Within r2SCAN + spin-orbit coupling, M-Nb2O5 (I4/mmm) is found to have a spin splitting ΔEVB of 0.00 meV, a valence-band spin-splitting constant of 0.00 eV Å, a conduction-electron spin splitting of 0.00 meV and a spin-splitting coefficient αCB of 0.00 eV Å.

Within r2SCAN + spin-orbit coupling, Fr2PCl5 (I4mm) is found to have a spin splitting ΔEVB of 0.00 meV and a conduction-electron spin splitting of 0.00 meV.

Ga2Te5 (Cc) was studied in r2SCAN + spin-orbit coupling, where its spin splitting ΔEVB equals 100 meV, its valence-band spin-splitting constant equals 1.4 eV Å, its conduction-electron spin splitting equals 7 meV and its spin-splitting coefficient αCB equals 0.22 eV Å.

Within r2SCAN + spin-orbit coupling, BaYCuTe3 (P21/m) is found to have a spin splitting ΔEVB of 0.00 meV, a valence-band spin-splitting constant of 0.00 eV Å, a conduction-electron spin splitting of 0.00 meV and a spin-splitting coefficient αCB of 0.00 eV Å.

K2Zn(SO4)2·6H2O (P21/c) was studied in r2SCAN + spin-orbit coupling, where its spin splitting ΔEVB equals 0.00 meV, its valence-band spin-splitting constant equals 0.00 eV Å, its conduction-electron spin splitting equals 0.00 meV and its spin-splitting coefficient αCB equals 0.00 eV Å.

Within r2SCAN + spin-orbit coupling, CsLiMgPo2 (I-4m2) is found to have a spin splitting ΔEVB of 15 meV, a valence-band spin-splitting constant of 0.23 eV Å, a conduction-electron spin splitting of 2 meV and a spin-splitting coefficient αCB of 0.21 eV Å.

δ1-LiZnPO4 was studied in r2SCAN + spin-orbit coupling, where its spin splitting ΔEVB equals 3 meV and its conduction-electron spin splitting equals 0.00 meV.

SrCe2PN5 (I4/mcm) was studied in r2SCAN + spin-orbit coupling, where its spin splitting ΔEVB equals 0.00 meV, its valence-band spin-splitting constant equals 0.00 eV Å, its conduction-electron spin splitting equals 0.00 meV and its spin-splitting coefficient αCB equals 0.00 eV Å.

Within r2SCAN + spin-orbit coupling, delafossite CuCoO2 (R-3m) is found to have a spin splitting ΔEVB of 0.00 meV, a valence-band spin-splitting constant of 0.00 eV Å, a conduction-electron spin splitting of 0.00 meV and a spin-splitting coefficient αCB of 0.00 eV Å.

Within r2SCAN + spin-orbit coupling, AgSbS2 (Fdd2) is found to have a spin splitting ΔEVB of 20 meV, a conduction-electron spin splitting of 91 meV and a spin-splitting coefficient αCB of 1.4 eV Å.

Within r2SCAN + spin-orbit coupling, C8H6BrCl3O (P-1) is found to have a spin splitting ΔEVB of 0.00 meV, a valence-band spin-splitting constant of 0.00 eV Å, a conduction-electron spin splitting of 0.00 meV and a spin-splitting coefficient αCB of 0.00 eV Å.

Within r2SCAN + spin-orbit coupling, C16H28Mg3N2O24 (P-1) is found to have a spin splitting ΔEVB of 0.00 meV, a valence-band spin-splitting constant of 0.00 eV Å, a conduction-electron spin splitting of 0.00 meV and a spin-splitting coefficient αCB of 0.00 eV Å.

Within r2SCAN + spin-orbit coupling, Hf2ZrAu4Sn4 (I-42m) is found to have a spin splitting ΔEVB of 6 meV, a valence-band spin-splitting constant of 0.35 eV Å, a conduction-electron spin splitting of 15 meV and a spin-splitting coefficient αCB of 0.21 eV Å.

Within r2SCAN + spin-orbit coupling, K2CeAg2Se4 (C2/m) is found to have a spin splitting ΔEVB of 0.00 meV, a valence-band spin-splitting constant of 0.00 eV Å, a conduction-electron spin splitting of 0.00 meV and a spin-splitting coefficient αCB of 0.00 eV Å.

C2H8BiGeNS4 (P21) was studied in r2SCAN + spin-orbit coupling, where its spin splitting ΔEVB equals 31 meV, its conduction-electron spin splitting equals 110 meV and its spin-splitting coefficient αCB equals 0.56 eV Å.

La2ZnTiO6 (R-3) was studied in r2SCAN + spin-orbit coupling, where its spin splitting ΔEVB equals 0.00 meV, its valence-band spin-splitting constant equals 0.00 eV Å, its conduction-electron spin splitting equals 0.00 meV and its spin-splitting coefficient αCB equals 0.00 eV Å.

K2CdPH (P21/m) was studied in r2SCAN + spin-orbit coupling, where its spin splitting ΔEVB equals 0.00 meV, its valence-band spin-splitting constant equals 0.00 eV Å, its conduction-electron spin splitting equals 0.00 meV and its spin-splitting coefficient αCB equals 0.00 eV Å.

Within r2SCAN + spin-orbit coupling, NaAg2SbCl8 (P-1) is found to have a spin splitting ΔEVB of 0.00 meV, a valence-band spin-splitting constant of 0.00 eV Å, a conduction-electron spin splitting of 0.00 meV and a spin-splitting coefficient αCB of 0.00 eV Å.

Ta2Se9 (C2/c) was studied in r2SCAN + spin-orbit coupling, where its spin splitting ΔEVB equals 0.00 meV, its valence-band spin-splitting constant equals 0.00 eV Å, its conduction-electron spin splitting equals 0.00 meV and its spin-splitting coefficient αCB equals 0.00 eV Å.

Within r2SCAN + spin-orbit coupling, C6H14N8O4S2 (C2/c) is found to have a spin splitting ΔEVB of 0.00 meV, a valence-band spin-splitting constant of 0.00 eV Å, a conduction-electron spin splitting of 0.00 meV and a spin-splitting coefficient αCB of 0.00 eV Å.

Within r2SCAN + spin-orbit coupling, NaZnSc(SO4)3 (R3c) is found to have a spin splitting ΔEVB of 0.00 meV and a conduction-electron spin splitting of 0.00 meV.

α-GaGeTe was studied in r2SCAN + spin-orbit coupling, where its spin splitting ΔEVB equals 0.00 meV, its valence-band spin-splitting constant equals 0.00 eV Å, its conduction-electron spin splitting equals 0.00 meV and its spin-splitting coefficient αCB equals 0.00 eV Å.

C26H20N2 (C2) was studied in r2SCAN + spin-orbit coupling, where its spin splitting ΔEVB equals 0.00 meV and its conduction-electron spin splitting equals 0.00 meV.

Bi4In9Ga3S24 (Pm) was studied in r2SCAN + spin-orbit coupling, where its spin splitting ΔEVB equals 1 meV and its conduction-electron spin splitting equals 0.00 meV.